Computed values

aqueous cleavage of the B-N bond of B(OH)2-NHBH2 (a cluster model of boron nitride) by H3PO4, microsolvated by 3 extra waters, 1 mol/L etchant, associative route | ωB97M-V/C-PCM//B3LYP-D4 (remark: this method missed its lab check) | free energy of adduct intermediate IM3 with respect to the isolated reactants at 25 °C 51.9 kJ mol⁻¹ | relative Gibbs free energy of transition state 4 at 25 °C (B–N bond cleavage and H transfer, separated reactants = 0) 86.5 kJ mol⁻¹ | free energy of the product complex with respect to the isolated reactants at 25 °C 2.0 kJ mol⁻¹
the aqueous cleavage of the Si-N bond of Si(NH2)3-NHSiH3 (a cluster model of silicon nitride) by HF with HCl, 3 further explicit waters, etchant at 1 mol/L, its parts already together, associative path | ωB97M-V/SMD//B3LYP-D4 (remark: this method missed its lab check) | free energy of adduct intermediate IM3 with respect to the isolated reactants at 25 °C -156.7 kJ mol⁻¹ | ΔG(isolated reactants → H-transfer TS4) at 25 °C -114.0 kJ mol⁻¹ | G(INT4, adduct) − G(separated reactants) at 25 °C -116.3 kJ mol⁻¹ | free energy of the fifth transition state (hydrogen transfer) with respect to the isolated reactants at 25 °C -114.3 kJ mol⁻¹ | Gibbs free energy at 25 °C of adduct intermediate Int5 referenced to the infinitely separated reactants -129.3 kJ mol⁻¹ | TS6 Gibbs energy vs. free reactants (Si-N bond rupture, 25 °C) -102.3 kJ mol⁻¹
F⁻-induced Si–N bond scission in Si(NH2)F2-NHSiH3 (a cluster representing silicon nitride) in water, microsolvated by 3 extra waters, 1 mol/L etchant, associative route | ωB97M-V/C-PCM//B3LYP-D4 (remark: this method missed its lab check) | free energy of adduct intermediate IM3 with respect to the isolated reactants at 25 °C -18.9 kJ mol⁻¹ | Gibbs energy change from the isolated reactants to the fourth transition state (silicon–fluorine bond formation) at 25 °C 20.9 kJ mol⁻¹ | G(INT4, adduct) − G(separated reactants) at 25 °C -18.7 kJ mol⁻¹ | Gibbs free energy at 25 °C of adduct intermediate Int5 referenced to the infinitely separated reactants 7.4 kJ mol⁻¹ | Gibbs energy of the sixth transition state relative to the separated reactants (H transfer, 25 °C) 13.4 kJ/mol | INT6 adduct free energy at 25 °C referenced to infinitely separated reactants 9.1 kJ mol⁻¹
the aqueous cleavage of the Hf-O bond of Hf(OH)3-OHf(OH)3 (a cluster model of HfO2) by two HF, 3 further explicit waters, etchant at 1 mol/L, its parts already together, a path on which the metal first binds the new group | PBE0-D3(BJ)/SMD//B3LYP-D4 (remark: this method missed its lab check; includes the metal's uptake of water; the metal may hold too few waters; forms with a further bridge, which can be much lower, were left out) | relative Gibbs energy of IM3 (bond unbroken, new non-aqua ligand on the metal center, separated reactants = 0, 25 °C) -129.9 kJ mol⁻¹ | ΔG(TS4) vs. separated reactants (Hf–O cleavage, 25 °C) -123.3 kJ mol⁻¹ | free energy of the product complex with respect to the isolated reactants at 25 °C -155.1 kJ mol⁻¹